Calculated properties

## gas-phase reaction Zr(N(CH3)2)4 → Zr(N(CH3)2)3(CH3N) + CH3
a collision-limit estimate on ωB97M(2)//PBE0-D3(BJ) with Lindemann falloff results
remark: not checked against measurements
log10 of an upper bound on the rate constant in s⁻¹ at 300 °C, in 100 Pa of N₂: -13.0

## gas-phase reaction TaCl4 → TaCl3 + Cl
a collision-limit estimate on ωB97M-V//PBE0-D3(BJ) with Lindemann falloff results
remark: not checked against measurements; spin-contaminated; a ground state's spin is unsure
log10 of an upper bound on the rate constant in s⁻¹ at 300 °C, in 100 Pa of N₂: -21.8

## the gas-phase reaction Al(CH3CH(CH3)O)(C2H5)2 → Al(C2H5)2 + CH3CH(CH3)O
a collision-limit estimate on CCSD(T)//PBE0-D3(BJ) with Lindemann falloff results
remark: not checked against measurements
log10 of an upper bound on the rate constant in s⁻¹ at 300 °C, in 100 Pa of N₂: -25.7

## gas-phase reaction AlH2Cl → AlHCl + H
a collision-limit estimate on ωB97M-V//PBE0-D3(BJ) with Lindemann falloff results
remark: not checked against measurements
log10 of an upper bound on the rate constant in s⁻¹ at 300 °C, in 100 Pa of N₂: -20.1

## the gas-phase reaction Al(N(CH3)2)Br2 → AlBr2 + N(CH3)2
a collision-limit estimate on CCSD(T)//PBE0-D3(BJ) with Lindemann falloff results
remark: not checked against measurements
log10 of an upper bound on the rate constant in s⁻¹ at 300 °C, in 100 Pa of N₂: -15.8

## gas-phase reaction SiI3OCH(CH3)2 → SiI2OCH(CH3)2 + I
a collision-limit estimate on ωB97M-V//PBE0-D3(BJ) with Lindemann falloff results
remark: not checked against measurements
log10 of an upper bound on the rate constant in s⁻¹ at 300 °C, in 100 Pa of N₂: -8.4

## gas-phase reaction SiH3F → SiH2F + H
a collision-limit estimate on PBE0-D3(BJ) with Lindemann falloff results
remark: not checked against measurements
log10 of an upper bound on the rate constant in s⁻¹ at 300 °C, in 100 Pa of N₂: -20.0

## gas-phase reaction Ru(Me-amd)2(CO)2 → Ru(Me-amd)2(CO) + CO, Me-amd: N,N'-dimethylacetamidinate
a collision-limit estimate on PBE0-D3(BJ) with Lindemann falloff results
remark: not checked against measurements
log10 of an upper bound on the rate constant in s⁻¹ at 300 °C, in 100 Pa of N₂: 2.1

## gas-phase reaction cyclo[CH(SiCl3)CHCHCHCH] → Cp + SiCl3
a collision-limit estimate on CCSD(T)//PBE0-D3(BJ) with Lindemann falloff results
remark: not checked against measurements
log10 of an upper bound on the rate constant in s⁻¹ at 300 °C, in 100 Pa of N₂: -9.3

## gas-phase reaction Rh(acac)(cod) → Rh(cyclo[CH2CH2CHCHCH2CHCHCH])(acac) + H, acac: acetylacetonate, cod: 1,5-cyclooctadiene
a collision-limit estimate on PBE0-D3(BJ) with Lindemann falloff results
remark: not checked against measurements
log10 of an upper bound on the rate constant in s⁻¹ at 300 °C, in 100 Pa of N₂: -15.0

## gas-phase reaction CH3CH(CH3)CH(CH3)CH3 → 2 CH3CHCH3
a collision-limit estimate on CCSD(T)//PBE0-D3(BJ) with Lindemann falloff results
remark: not checked against measurements
log10 of an upper bound on the rate constant in s⁻¹ at 300 °C, in 100 Pa of N₂: -11.2

## gas-phase reaction W(C6H6)2 → W(C6H6) + C6H6
a collision-limit estimate on ωB97M(2)//PBE0-D3(BJ) with Lindemann falloff results
remark: not checked against measurements; far from the other functionals; a ground state's spin is unsure; the products need a change of spin
log10 of an upper bound on the rate constant in s⁻¹ at 300 °C, in 100 Pa of N₂: -18.9

## gas-phase reaction cyclo[CH(CH2CH3)CH2CH2CH2CH2] → cyclo[CH(CH2)CH2CH2CH2CH2] + CH3
a collision-limit estimate on ωB97M-V//PBE0-D3(BJ) with Lindemann falloff results
remark: not checked against measurements
log10 of an upper bound on the rate constant in s⁻¹ at 300 °C, in 100 Pa of N₂: -14.8

## gas-phase reaction SiCl3N(CH3)2 → SiCl3N(CH2)(CH3) + H
a collision-limit estimate on ωB97M(2)//PBE0-D3(BJ) with Lindemann falloff results
remark: not checked against measurements
log10 of an upper bound on the rate constant in s⁻¹ at 300 °C, in 100 Pa of N₂: -18.2

## gas-phase reaction MoF3 → MoF2 + F
a collision-limit estimate on PBE0-D3(BJ) with Lindemann falloff results
remark: not checked against measurements
log10 of an upper bound on the rate constant in s⁻¹ at 300 °C, in 100 Pa of N₂: -33.0

## gas-phase reaction Ir(EtCp)(chd) → Ir(cyclo[C(CH2)CHCHCHCH])(chd) + CH3, chd: 1,3-cyclohexadiene
a collision-limit estimate on CCSD(T)//PBE0-D3(BJ) with Lindemann falloff results
remark: not checked against measurements
log10 of an upper bound on the rate constant in s⁻¹ at 300 °C, in 100 Pa of N₂: -11.6

## gas-phase reaction iPr-dad → CH3CH(CH3)NCHCHN + CH3CHCH3, iPr-dad: 1,4-diisopropyl-1,4-diazabutadiene
a collision-limit estimate on PBE0-D3(BJ) with Lindemann falloff results
remark: not checked against measurements
log10 of an upper bound on the rate constant in s⁻¹ at 300 °C, in 100 Pa of N₂: -6.8

## gas-phase reaction Zn(iPr-amd)(C2H5) → Zn(C2H5) + iPr-amd, iPr-amd: N,N'-diisopropylacetamidinate
a collision-limit estimate on r2SCAN-D4//PBE0-D3(BJ) with Lindemann falloff results
remark: not checked against measurements
log10 of an upper bound on the rate constant in s⁻¹ at 300 °C, in 100 Pa of N₂: -10.7

## gas-phase reaction Ta(CH3O)5 → TaO(CH3O)4 + CH3
a collision-limit estimate on CCSD(T)//PBE0-D3(BJ) with Lindemann falloff results
remark: not checked against measurements
log10 of an upper bound on the rate constant in s⁻¹ at 300 °C, in 100 Pa of N₂: -14.8

## the gas-phase reaction AlH2Cp → AlH + CpH
transition-state theory on CCSD(T)//PBE0-D3(BJ) with Lindemann falloff results
remark: the same calculation in ωB97M-V missed its lab check on main-group rates; a bond opens before this saddle, over an unknown barrier
log10 of an upper bound on the rate constant in s⁻¹ at 300 °C, in 100 Pa of N₂: -6.6

## gas-phase reaction CHF3 → CF3 + H
a collision-limit estimate on ωB97M-V//PBE0-D3(BJ) with Lindemann falloff results
remark: not checked against measurements
log10 of an upper bound on the rate constant in s⁻¹ at 300 °C, in 100 Pa of N₂: -25.9

## gas-phase reaction Ni(iPr-dad)2 → Ni(CH3CH(CH3)NCHCHNCHCH3)(iPr-dad) + CH3, iPr-dad: 1,4-diisopropyl-1,4-diazabutadiene
a collision-limit estimate on ωB97M-V//PBE0-D3(BJ) with Lindemann falloff results
remark: not checked against measurements; spin-contaminated; a ground state's spin is unsure
log10 of an upper bound on the rate constant in s⁻¹ at 300 °C, in 100 Pa of N₂: -1.0

## gas-phase reaction cyclo[CH(SiCl3)CHCHCHCH] → cyclo[C(SiCl3)CHCHCHCH] + H
a collision-limit estimate on CCSD(T)//PBE0-D3(BJ) with Lindemann falloff results
remark: not checked against measurements
log10 of an upper bound on the rate constant in s⁻¹ at 300 °C, in 100 Pa of N₂: -14.4

## gas-phase reaction AlH(CH3)Br → AlHBr + CH3
a collision-limit estimate on ωB97M-V//PBE0-D3(BJ) with Lindemann falloff results
remark: not checked against measurements
log10 of an upper bound on the rate constant in s⁻¹ at 300 °C, in 100 Pa of N₂: -14.9

## gas-phase reaction SiBr2I2 → SiBrI2 + Br
a collision-limit estimate on r2SCAN-D4//PBE0-D3(BJ) with Lindemann falloff results
remark: not checked against measurements
log10 of an upper bound on the rate constant in s⁻¹ at 300 °C, in 100 Pa of N₂: -14.5

## the gas-phase reaction Al(CH3CH(CH2)CH3)Br2 → AlBr2 + CH3CH(CH2)CH3
a collision-limit estimate on CCSD(T)//PBE0-D3(BJ) with Lindemann falloff results
remark: not checked against measurements
log10 of an upper bound on the rate constant in s⁻¹ at 300 °C, in 100 Pa of N₂: -10.4

## gas-phase reaction RuCl2(CO)3 → RuCl(CO)3 + Cl
a collision-limit estimate on r2SCAN-D4//PBE0-D3(BJ) with Lindemann falloff results
remark: not checked against measurements
log10 of an upper bound on the rate constant in s⁻¹ at 300 °C, in 100 Pa of N₂: -11.3

## gas-phase reaction SiCl3OCH(CH3)2 → SiCl3OCHCH3 + CH3
a collision-limit estimate on ωB97M-V//PBE0-D3(BJ) with Lindemann falloff results
remark: not checked against measurements
log10 of an upper bound on the rate constant in s⁻¹ at 300 °C, in 100 Pa of N₂: -14.2

## gas-phase reaction AlH(CH3)F → AlH(CH3) + F
a collision-limit estimate on CCSD(T)//PBE0-D3(BJ) with Lindemann falloff results
remark: not checked against measurements
log10 of an upper bound on the rate constant in s⁻¹ at 300 °C, in 100 Pa of N₂: -44.0

## gas-phase reaction AlF2I → AlFI + F
a collision-limit estimate on r2SCAN-D4//PBE0-D3(BJ) with Lindemann falloff results
remark: not checked against measurements
log10 of an upper bound on the rate constant in s⁻¹ at 300 °C, in 100 Pa of N₂: -42.1

## gas-phase reaction Al(C2H5)Cl2 → AlCl2 + C2H5
a collision-limit estimate on ωB97M-V//PBE0-D3(BJ) with Lindemann falloff results
remark: not checked against measurements
log10 of an upper bound on the rate constant in s⁻¹ at 300 °C, in 100 Pa of N₂: -11.2

## gas-phase reaction CH2CCHC(CH2)OH → CH2CCHC(CH2)O + H
a collision-limit estimate on r2SCAN-D4//PBE0-D3(BJ) with Lindemann falloff results
remark: not checked against measurements
log10 of an upper bound on the rate constant in s⁻¹ at 300 °C, in 100 Pa of N₂: -13.2